Within rMS-RPBEl, BaSrPt2Ga2Sn4 (Amm2, orthorhombic) (remark: doubtful: it includes the strain energy of another functional's geometry) is found to have a formation enthalpy of -0.7 eV atom⁻¹.